DFT results

compound; symmetry; system; method; result
Nb5S2; I4/mmm; -; rVV10; "elastic constant C33 87.51 GPa; elastic constant C44 19.13 GPa; Poisson's ratio (Hill average) 0.303; longitudinal speed of sound in a polycrystal 4.664 km/s; transverse speed of sound in a polycrystal 2.478 km/s; elastic Debye temperature 314.9 K"
Zn2Ir2NbTiMg2; P-4m2; -; PBEsol; "elastic constant C33 195.0 GPa; elastic constant C44 84.48 GPa; Poisson's ratio (Hill average) 0.346; longitudinal speed of sound in a polycrystal 4.868 km/s; transverse speed of sound in a polycrystal 2.363 km/s; elastic Debye temperature 319.3 K"
Sc4AuAg2In; R-3m; -; PBEsol; "elastic constant C33 172.2 GPa; elastic constant C44 29.02 GPa; Poisson's ratio (Hill average) 0.341; longitudinal speed of sound in a polycrystal 4.315 km/s; transverse speed of sound in a polycrystal 2.118 km/s; elastic Debye temperature 261.8 K"
CSe2; P42/mnm; -; optB88-vdW; "elastic constant C33 9.31 GPa; elastic constant C44 3.18 GPa; Poisson's ratio (Hill average) 0.364"
AuKSe2; P4/mbm; -; PBEsol; "elastic constant C33 93.42 GPa; elastic constant C44 8.03 GPa; Poisson's ratio (Hill average) 0.293; longitudinal speed of sound in a polycrystal 2.537 km/s; transverse speed of sound in a polycrystal 1.374 km/s; elastic Debye temperature 151.9 K"
PdNa2Br6; R-3; -; r²SCAN+D3(BJ); "elastic constant C33 22.72 GPa; elastic constant C44 9.61 GPa; Poisson's ratio (Hill average) 0.284"
Sr3Ta2TiO9; P-3m1; -; PBEsol+D3(BJ)-ATM; "elastic constant C33 297.1 GPa; elastic constant C44 126.4 GPa; Poisson's ratio (Hill average) 0.281; longitudinal speed of sound in a polycrystal 6.726 km/s; transverse speed of sound in a polycrystal 3.713 km/s; elastic Debye temperature 532.0 K"
MoNb3C4; R-3m; -; PBEsol; "elastic constant C33 555.2 GPa; elastic constant C44 253.3 GPa; Poisson's ratio (Hill average) 0.236; longitudinal speed of sound in a polycrystal 8.668 km/s; transverse speed of sound in a polycrystal 5.093 km/s; elastic Debye temperature 760.7 K"
W2SSeTe2; P3m1; -; rev-vdW-DF2; "elastic constant C33 49.87 GPa; elastic constant C44 17.23 GPa; Poisson's ratio (Hill average) 0.197"
butter of antimony; P-31m; -; r²SCAN+rVV10; "elastic constant C33 17.01 GPa; elastic constant C44 3.64 GPa; Poisson's ratio (Hill average) 0.303"
In4NAs3; P3m1; -; PBEsol; "elastic constant C33 123.1 GPa; elastic constant C44 21.28 GPa; Poisson's ratio (Hill average) 0.334; Vickers hardness (empirical estimate) 3.557 GPa; longitudinal speed of sound in a polycrystal 4.016 km/s; transverse speed of sound in a polycrystal 2.006 km/s"
Al2Ba2O5; P4/mmm; -; r2SCAN; "elastic constant C33 263.9 GPa; elastic constant C44 87.06 GPa; Poisson's ratio (Hill average) 0.263"
Ac2SiCl2; P-3m1; -; rev-vdW-DF2; "elastic constant C33 53.66 GPa; elastic constant C44 34.28 GPa; Poisson's ratio (Hill average) 0.285"
Pt6CrNb; P-6m2; -; PBEsol; "elastic constant C33 412.6 GPa; elastic constant C44 72.20 GPa; largest spin moment on one atom 2.804 μB; Poisson's ratio (Hill average) 0.344; longitudinal speed of sound in a polycrystal 4.641 km/s; transverse speed of sound in a polycrystal 2.265 km/s"
Nb5O2; I4/mmm; -; rVV10; "elastic constant C33 346.7 GPa; elastic constant C44 48.21 GPa; Poisson's ratio (Hill average) 0.355"
NaKCsAs; P-3m1; in the CsKNaP lattice; PBEsol; "elastic constant C33 13.71 GPa; elastic constant C44 10.72 GPa; Poisson's ratio (Hill average) 0.241; longitudinal speed of sound in a polycrystal 2.940 km/s; transverse speed of sound in a polycrystal 1.717 km/s; elastic Debye temperature 175.2 K"
PbBaTe2; P4/mmm; -; r2SCAN; "elastic constant C33 83.40 GPa; elastic constant C44 9.85 GPa; Poisson's ratio (Hill average) 0.274; longitudinal speed of sound in a polycrystal 3.083 km/s; transverse speed of sound in a polycrystal 1.719 km/s; elastic Debye temperature 167.0 K"
AgNiTi4; P4/mmm; -; HSEsol; "elastic constant C33 179.1 GPa; elastic constant C44 75.80 GPa; Poisson's ratio (Hill average) 0.315; longitudinal speed of sound in a polycrystal 5.925 km/s; transverse speed of sound in a polycrystal 3.079 km/s; elastic Debye temperature 413.0 K"
CoTeBr; P3m1; -; vdW-DF2; "elastic constant C33 23.82 GPa; elastic constant C44 3.98 GPa; Poisson's ratio (Hill average) 0.298"
In3Sc2Ce; P4/mmm; -; PBEsol; "elastic constant C33 100.9 GPa; elastic constant C44 65.42 GPa; Poisson's ratio (Hill average) 0.275; longitudinal speed of sound in a polycrystal 4.083 km/s; transverse speed of sound in a polycrystal 2.273 km/s; elastic Debye temperature 266.0 K"
Al3ZnNb2; R-3m; -; HSE06; "elastic constant C33 325.6 GPa; elastic constant C44 116.4 GPa; Poisson's ratio (Hill average) 0.200; longitudinal speed of sound in a polycrystal 7.164 km/s; transverse speed of sound in a polycrystal 4.388 km/s; elastic Debye temperature 579.9 K"
AlAg2AuSc4; R-3m; in the Sc4AuAg2In lattice; HSE06; "elastic constant C33 157.6 GPa; elastic constant C44 34.60 GPa; Poisson's ratio (Hill average) 0.292; longitudinal speed of sound in a polycrystal 4.534 km/s; transverse speed of sound in a polycrystal 2.457 km/s; elastic Debye temperature 297.9 K"
Li2CdSTe; P3m1; -; PBEsol; "elastic constant C33 53.21 GPa; elastic constant C44 14.55 GPa; Poisson's ratio (Hill average) 0.312; longitudinal speed of sound in a polycrystal 3.482 km/s; transverse speed of sound in a polycrystal 1.819 km/s; elastic Debye temperature 217.3 K"
RuNb2; P-3m1; -; PBEsol; "elastic constant C33 341.8 GPa; elastic constant C44 117.8 GPa; Poisson's ratio (Hill average) 0.320; longitudinal speed of sound in a polycrystal 6.058 km/s; transverse speed of sound in a polycrystal 3.118 km/s; elastic Debye temperature 412.5 K"
PdCoGeSi3; R3m; in the CoNiGeSi3 lattice; r2SCAN; "elastic constant C33 324.9 GPa; elastic constant C44 47.87 GPa; Poisson's ratio (Hill average) 0.404; longitudinal speed of sound in a polycrystal 6.787 km/s; transverse speed of sound in a polycrystal 2.723 km/s; elastic Debye temperature 389.0 K"
AlKSe2; I4/mcm; -; optPBE-vdW; "elastic constant C33 87.86 GPa; elastic constant C44 15.44 GPa; Poisson's ratio (Hill average) 0.232; longitudinal speed of sound in a polycrystal 3.768 km/s; transverse speed of sound in a polycrystal 2.227 km/s; elastic Debye temperature 245.3 K"
Fe2ThSi2; I4/mmm; -; PBEsol; "elastic constant C33 242.3 GPa; elastic constant C44 101.5 GPa; Poisson's ratio (Hill average) 0.266; longitudinal speed of sound in a polycrystal 5.789 km/s; transverse speed of sound in a polycrystal 3.267 km/s; elastic Debye temperature 436.5 K"
Cr2Ga2Se5; P-3m1; -; LDA; "elastic constant C33 66.12 GPa; elastic constant C44 14.99 GPa; largest spin moment on one atom 3.240 μB; magnetocrystalline anisotropy (positive for an easy axis) 0.030 meV/atom; magnetocrystalline anisotropy per volume (positive for an easy axis) 0.234 MJ/m³; orbital moment of the most magnetic element 0.002 μB"
MgKAsO4; I-4; -; PBEsol; "elastic constant C33 49.77 GPa; elastic constant C44 10.10 GPa; Poisson's ratio (Hill average) 0.353; longitudinal speed of sound in a polycrystal 4.721 km/s; transverse speed of sound in a polycrystal 2.249 km/s; elastic Debye temperature 289.4 K"
Lu2MoO6; I-42m; -; PBEsol; "elastic constant C33 229.2 GPa; elastic constant C44 38.48 GPa; Poisson's ratio (Hill average) 0.354; longitudinal speed of sound in a polycrystal 5.207 km/s; transverse speed of sound in a polycrystal 2.476 km/s; elastic Debye temperature 349.1 K"
PuCsCO5; P63/mmc; -; PBEsol; "elastic constant C33 23.93 GPa; elastic constant C44 16.64 GPa; largest spin moment on one atom 2.384 μB; Poisson's ratio (Hill average) 0.228; longitudinal speed of sound in a polycrystal 3.247 km/s; transverse speed of sound in a polycrystal 1.929 km/s"
InTiCl6; R-3; -; HSE06; "elastic constant C33 54.32 GPa; elastic constant C44 24.32 GPa; Poisson's ratio (Hill average) 0.164; longitudinal speed of sound in a polycrystal 3.764 km/s; transverse speed of sound in a polycrystal 2.385 km/s; elastic Debye temperature 268.8 K"